Computed values

With DFT-PBEsol, we obtain for a two-dimensional crystal of NbSe4W a DOS within ~0.2 eV of EF of 0.588 states/eV per atom and an average two-dimensional elastic modulus E2D of 98.08 N/m.

As measured, HfO2 (phase not stated) has a smallest direct gap of 5.9 eV. Calculations on anatase hafnium dioxide with DFT-PBEsol yield a computed minimum direct band gap of 4.514 eV.

With DFT-PBE, we obtain for rhombohedral magnesium silicon arsenide (MgSiAs2) (R-3m) (+3% biaxial strain in the (0001) plane) a lowest optical phonon frequency at Γ (imaginary shown as negative) of 102.6 cm-1.

With PBEsol+D3(BJ), we obtain for trigonal Se4Sn3Te2 (P-3m1) (+1% biaxial strain in the (0001) plane) (remark: doubtful: the k-mesh, or the interpolation on it, may be too coarse) a DOS within ~0.2 eV of EF of 0.294 states/eV per atom.

Calculations on monoclinic ClCs2NRb2 (Pm) with DFT-PBEsol (remark: doubtful) yield a DOS within ~0.4 eV of EF of 0.257 states/eV per atom.

Calculations on monoclinic GeO6Si2 (C2) (+2.4% biaxial strain in the (001) plane) with rev-vdW-DF2 yield an effective mass of electrons of 0.53 m_0.

With WC, we obtain for orthorhombic CuPtW2 (Pmm2) a DOS within ~0.2 eV of EF of 0.536 states/eV per atom and an avg. Fermi velocity vF of 4.038 10⁵ m/s.

With DFT (LDA), we obtain for trigonal Mo2S3Se5W2 (P3m1) a computed bandgap energy of 0.50 eV.

Calculations on hexagonal B6Mg2W (P6/mmm) with DFT-PBEsol yield a formation energy from the elements of -0.22 eV/atom.

With TASK, we obtain for Ge3C5 (Cm) an effective mass of electrons of 0.48 m_0.

With HSEsol, we obtain for Ba2HgFeS4 (P4/mmm) (-1% biaxial strain in the (110) plane) a magnetic moment per atom of 0.46 μB per atom.

Calculations on RbO3Cl (R3m) (-0.8% uniaxial strain along [1-100]) with PBEsol+D3(BJ) yield a computed minimum direct band gap of 5.426 eV.

With TPSS, we obtain for zinc-blende cadmium selenide (F-43m) (+1.5% shear strain between [001] and [110]) a strain energy of 0.440 meV per atom and a shear stress τ of 0.321 GPa.

With PBE+D3(BJ), we obtain for hexagonal Ga2SeTe (P-6m2) (-0.8% uniaxial strain along [1-100]) an average strain perpendicular to the loading direction of 0.184 %.

With DFT-PBE, we obtain for CdZn5O6 (Pmm2) (+1.6% biaxial strain in the (001) plane) an effective mass of electrons of 0.08 m_0.

Calculations on HfSiO4 (I-4m2) (+1.5% biaxial strain in the (001) plane) with DFT (LDA) yield a computed minimum direct band gap of 4.084 eV.

Calculations on orthorhombic GeSi5 (Imm2) with PBE+SOC yield a computed minimum direct band gap of 1.021 eV.

With DFT-HSE06, we obtain for a two-dimensional crystal of MoO6W (remark: doubtful) an IP of 9.46 eV.

Calculations on orthorhombic Ru5Si3 (Pbam) (+1.6% biaxial strain in the (001) plane, other dimensions held) with PET-OMat-S (machine-learned potential) yield a strain energy of 9.997 meV per atom and a direction-averaged in-plane stress σip (positive for tension) of 7.219 GPa.

With rev-vdW-DF2, we obtain for monoclinic S2SeTe5Zr4 (Pm) an avg. NN distance at the Zr site (6 neighbors) of 2.813 Å.

Calculations on MoNi2Sn (Fm-3m) with DFT (LDA) yield a DOS within ~0.2 eV of EF of 1.343 states/eV per atom, an avg. Fermi velocity vF of 2.197 10⁵ m/s, a spin polarization ratio near the Fermi energy of 16.55 % and a maximum local spin moment of 0.347 μ_B.

With vdW-DF-cx, we obtain for tetragonal GePdSi (P4/nmm) a computed bandgap energy of 0.00 eV.

With DFT-PBE, we obtain for monoclinic Cl12MoPb2Pt (C2/m) (remark: doubtful) a DOS within ~0.4 eV of EF of 0.233 states/eV per atom, a spin polarization ratio near the Fermi energy of 98.56 % and a maximum local spin moment of 1.641 μ_B.

With DFT-PBEsol, we obtain for trigonal Mo2W (P-3m1) (-1% biaxial strain in the (0001) plane) (remark: doubtful) a strain energy of 4.400 meV per atom.